LaTe₂ (lanthanum ditelluride) (Pma2) was studied in PBEsol with spin–orbit coupling, where its Drude plasma frequency equals 4.5 eV, its root mean square electron velocity on the Fermi surface equals 1.08 ×10⁶ m/s, its logarithmic average phonon frequency ω_log equals 6.3 meV, its Allen–Dynes root-mean-square phonon frequency ω2 equals 8.5 meV, its λ⟨ω²⟩ equals 43 meV² and its energy below which phonons contribute 50% of the EPC constant λ equals 6.7 meV.

Within HSE06 with spin–orbit coupling, SrAs (P-62m) is found to have an undoped Seebeck coefficient α at 300 K (scattering rate ∝ DOS) of -638 uV/K, an undoped Seebeck coefficient α at 600 K (scattering rate ∝ DOS) of -349 uV/K and an undoped Seebeck coefficient α at 900 K (scattering rate ∝ DOS) of -257 uV/K.